C6H18AlCl3N2 (space group No. 62), +1% uniaxial strain along [100]
functional: rVV10
remark: doubtful
direction-averaged hole mass m_h (harmonic mean): 2.950 m0

Na2FeC5N6H4O3 (space group No. 58), -2% biaxial strain in the (001) plane
functional: DFT (PBEsol)
remark: doubtful
direction-averaged hole mass m_h (harmonic mean): 5.278 m0

K1 Rb1 Te1 Zn1 (space group No. 216)
functional: MGGAC
direction-averaged hole mass m_h (harmonic mean): 0.526 m0

C6H4ClN3 (space group No. 2), at 0.5 GPa
functional: optPBE-vdW
remark: doubtful
direction-averaged hole mass m_h (harmonic mean): 4.300 m0

ScNbO4 (space group Cmmm), +1.6% uniaxial strain along [100], other dimensions held
functional: r2SCAN meta-GGA
direction-averaged hole mass m_h (harmonic mean): 2.147 m0
total energy per atom referenced to zero strain: 4.172 meV/atom
tension-positive uniaxial stress: 7.458 GPa

Be1 Na1 Sb1 (space group No. 129), on the lattice of NaBeAs
functional: r2SCAN meta-GGA
direction-averaged hole mass m_h (harmonic mean): 0.214 m0

C22H12N2O2S (space group No. 2), at 1.5 GPa
functional: HSE06+D3(BJ)
remark: doubtful
direction-averaged hole mass m_h (harmonic mean): 5.291 m0

Bi4 S7 Sn1 (space group No. 8)
functional: WC
direction-averaged hole mass m_h (harmonic mean): 0.574 m0

H2 La2 S1 Te1 (space group No. 164), +3% uniaxial strain along [1-100], other dimensions held
functional: DFT (PBEsol)
remark: doubtful
direction-averaged hole mass m_h (harmonic mean): 0.661 m0

Cu2 Mo1 Te4 (space group No. 121)
functional: LMBJ
direction-averaged hole mass m_h (harmonic mean): 0.422 m0

C2 Cl16 Si6 (space group No. 2), at 1.5 GPa
functional: DFT-LDA
remark: doubtful
direction-averaged hole mass m_h (harmonic mean): 3.072 m0

Cd4 Mg1 S3 Se2 (space group No. 160)
functional: SCAN+rVV10
direction-averaged hole mass m_h (harmonic mean): 0.377 m0

C1 F1 I3 (space group No. 62), at 3 GPa
functional: rVV10
remark: doubtful
direction-averaged hole mass m_h (harmonic mean): 0.833 m0

K1 La1 O6 Sn2 (space group No. 123)
functional: DFT (PBEsol)
remark: doubtful
direction-averaged hole mass m_h (harmonic mean): 1.863 m0

C16 F8 I2 (space group No. 14), at 4 GPa
functional: PBEsol+D3
remark: doubtful
direction-averaged hole mass m_h (harmonic mean): 2.062 m0

SbNO (space group I212121)
functional: MS2
direction-averaged hole mass m_h (harmonic mean): 4.163 m0

CdZn4SeTe4 (space group Imm2)
functional: SG4
direction-averaged hole mass m_h (harmonic mean): 0.195 m0
G_H: 21.19 GPa
Young's modulus (Voigt–Reuss–Hill average): 55.80 GPa
ν_VRH: 0.317
isotropic aggregate V_P: 3.710 km/s

zinc aluminate spinel (space group No. 227), +3.6% biaxial strain in the (111) plane, other dimensions held
functional: r2SCAN meta-GGA
direction-averaged hole mass m_h (harmonic mean): 0.899 m0
total energy per atom referenced to zero strain: 36.48 meV/atom
avg. in-plane stress (+ = tension): 16.24 GPa

Ba1 Bi1 Hg1 Na1 (space group No. 216), +1.5% biaxial strain in the (111) plane, other dimensions held
functional: DFT (PBEsol)
remark: doubtful
direction-averaged hole mass m_h (harmonic mean): 0.189 m0

In1 Si1 Te3, nanosheet
functional: TASK
direction-averaged hole mass m_h (harmonic mean): 0.376 m0

C4H14Cl2CoN2O6 (space group No. 14)
functional: DFT (PBEsol)
remark: doubtful
direction-averaged hole mass m_h (harmonic mean): 6.272 m0

C1 I2 O1 S1 (space group No. 14)
functional: rVV10
direction-averaged hole mass m_h (harmonic mean): 1.360 m0
G_H: 4.83 GPa
Young's modulus (Voigt–Reuss–Hill average): 12.40 GPa
ν_VRH: 0.284

Cd4 Pb1 Se2 Te3 (space group No. 119)
functional: DFT (PBEsol)
direction-averaged hole mass m_h (harmonic mean): 0.916 m0

Al1 F6 Mo1 (space group No. 225)
functional: r2SCAN meta-GGA
remark: doubtful
direction-averaged hole mass m_h (harmonic mean): 4.423 m0